Simulation summary

Task: estimate the B3LYP-D4/C-PCM with no outer waters result for the aqueous species Mn(C2H8N2)2(H2O)2²⁺ (octahedral, sextet, ligand bound by 4 amine N; ligand, in any protonation state: ethylenediamine).
Answer: harmonic frequency of the highest-energy normal mode 3837 1/cm

Task: estimate the B3LYP-D4/C-PCM with no outer waters result for the [Au(C2H2N3)2]⁻ anion in water (linear, singlet, ligand bound by 2 ring N; ligand, in any protonation state: 1,2,4-triazole).
Answer: harmonic frequency of the highest-energy normal mode 3252 1/cm

Q: What does B3LYP-D4/C-PCM with no outer waters give for the [Cu(C3H4N2)3]⁺ cation in water (trigonal planar, singlet, ligand bound by 3 ring N, protonated at ring N ×3; ligand, in any protonation state: imidazole)?
A: The harmonic frequency of the highest-energy normal mode is 3601 1/cm.

Q: What does B3LYP-D4/C-PCM with no outer waters give for the neutral complex [MoO(C2O4)(OH)(H2O)2] in water (distorted octahedral, doublet, ligand bound by 2 carboxyl O; ligand, in any protonation state: oxalate)?
A: The harmonic frequency of the highest-energy normal mode is 3830 1/cm.

Q: What does B3LYP-D4/C-PCM with no outer waters give for aqueous [WOF4(OH)]²⁻ (octahedral, doublet)?
A: The harmonic frequency of the highest-energy normal mode is 3766 1/cm.

Task: estimate the B3LYP-D4/C-PCM with no outer waters result for aqueous [Sc(C4H5O6)(H2O)6]²⁺ (dodecahedral, singlet, ligand bound by 1 alcohol OH and 1 carboxyl O, protonated at alcohol O, carboxyl O and coordinated alcohol O; ligand, in any protonation state: L-tartrate).
Answer: harmonic frequency of the highest-energy normal mode 3833 1/cm

Q: What does B3LYP-D4/C-PCM with no outer waters give for the [Ca(C2O4)(OH)(H2O)6]⁻ anion in water (distorted dodecahedral, singlet, ligand bound by 1 carboxyl O; ligand, in any protonation state: oxalate)?
A: The harmonic frequency of the highest-energy normal mode is 3848 1/cm.

Q: What does B3LYP-D4/C-PCM with no outer waters give for the [Zr(H3SiO4)(OH)2(H2O)3]⁺ cation in water (distorted octahedral, singlet, ligand bound by 1 O, protonated at O ×3; ligand, in any protonation state: silicate)?
A: The harmonic frequency of the highest-energy normal mode is 3845 1/cm.

Q: What does B3LYP-D4/C-PCM with no outer waters give for Ce(C3H2O4)2(OH)(H2O)2²⁻ (aq) (distorted pentagonal bipyramidal, doublet, ligand bound by 4 carboxyl O; ligand, in any protonation state: malonate)?
A: The harmonic frequency of the highest-energy normal mode is 3866 1/cm.